We ran rev-vdW-DF2 on the surface reaction N(CH3)2(ads) + CH3OH(ads) → HN(CH3)2(ads) + CH3O(ads) on Mo(110) (remark: this method missed its lab check) and found that its activation energy relative to the separately adsorbed reactants is 0.44 eV. When an isolated [100] wire in vacuum, 1.32 nm in diameter, of Au [Fm-3m] (32-atom repeat unit) is calculated with PBEsol on rescaled r2SCAN geometries (remark: this method missed its lab check on elements' work functions), the WF is 5.10 eV. We ran HSE06-D3(BJ)//r2SCAN+rVV10 on the reaction N-GaEt2* + NH3 → N-GaEt(NH2)* + C2H6 (co-reactant's ligand exchange; following N-H* + GaEt3 → N-GaEt2* + C2H6; the grafted Ga is bonded to one N and one NH2 of the surface) on (0001) surface of β-Si3N4 covered by 6.0 NH2 and 6.0 NH per nm² (1.50 nm² slab cell) (remark: r2SCAN+rVV10 missed its lab check on barriers) and found that its Ea from the adsorbed state is 1.61 eV, its saddle-point energy relative to the separated reactants is 1.16 eV and its reverse barrier from an intermediate is 2.49 eV. When an In atom (neighbours O at 2.11, 2.12, 2.13, 2.25 and 2.25 Å; nearest metal Ga at 3.25 Å; 4.98 Å from the defect) at an O vacancy (charge +1; the missing O was bonded to 4 Zn; nearest metals Zn at 1.9 Å, Zn at 1.9 Å, Zn at 2.7 Å, Zn at 2.7 Å and Zn at 3.4 Å) in amorphous In-Ga-Zn-O (In:Ga:Zn = 1:1:4) is calculated with HSE06 on r2SCAN geometries (remark: a learned potential made the glass; it may ionize in a larger cell; this form is never the stable one in HSE06), the integrated s spin density within the atom's PAW sphere is 0.003 electrons, the p-orbital spin population in the atom's PAW sphere is 0.002 electrons and the d-orbital spin population in the atom's PAW sphere is 0.000 electrons.